Computed values

reaction Mo((CH3)3CN)(N(CH3)2)2* → Mo((CH3)3CN)(N(CH3)2)* + N(CH3)2* on Mo/Si-terminated tetragonal MoSi2(110) by harmonic transition-state theory on rev-vdW-DF2 (remark: this method missed its lab check on barriers) -> log10 of the forward rate constant in s⁻¹ (200 °C) 7.1, log10 of the forward rate constant in s⁻¹ (300 °C) 8.2, log10 of the forward rate constant in s⁻¹ (400 °C) 9.0, log10 of the backward rate constant in s⁻¹ (300 °C, per site at unit coverages) 5.5
the reaction SiHCl3* → SiHCl2* + Cl* on Si-terminated Mo3Si(110) precovered with 3.7 N(CH3)2 per nm², 1.35 nm² cell by harmonic transition-state theory on r2SCAN+rVV10//rev-vdW-DF2 (remark: the same calculation in rev-vdW-DF2 missed its lab check on clean surfaces' barriers; the barrier may be too high, as the path starts above the reactants' lowest state; the search may have missed a lower arrangement of the layer; a lower path may have been missed; DFT didn't follow the whole path) -> log10 of the forward rate constant in s⁻¹ (200 °C) 0.1, log10 of the forward rate constant in s⁻¹ (300 °C) 2.1, log10 of the forward rate constant in s⁻¹ (400 °C) 3.5, log10 of the reaction probability per collision from the gas (300 °C, if the layer doesn't block it) -10.9
the reaction Ru(C2H5)Cp(CO)2* → RuCp(CO)2* + C2H5* on Ru(0001) precovered with 5.0 C2H5 per nm², 1.59 nm² cell by harmonic transition-state theory on rev-vdW-DF2 (remark: this method missed its lab check on clean surfaces' barriers; the layer rearranges into a higher form than its reference, and a lower one may exist; the search may have missed a lower arrangement of the layer; may be too fast, as any rise to the separated fragments isn't counted) -> log10 of the forward rate constant in s⁻¹ (200 °C) 6.2, log10 of the forward rate constant in s⁻¹ (300 °C) 7.6, log10 of the forward rate constant in s⁻¹ (400 °C) 8.6
the reaction SiCH3* + H* → CH4* + Si* on Si-terminated Mo5Si3(110) by harmonic transition-state theory on optB88-vdW//rev-vdW-DF2 (remark: the same calculation in rev-vdW-DF2 missed its lab check on barriers; a lower path, on which other bonds change too, may exist) -> log10 of the forward rate constant in s⁻¹ (200 °C, per site at unit coverages) -14.9, log10 of the forward rate constant in s⁻¹ (300 °C, per site at unit coverages) -9.9, log10 of the forward rate constant in s⁻¹ (400 °C, per site at unit coverages) -6.5, log10 of the backward rate constant in s⁻¹ (300 °C, per site at unit coverages) -4.6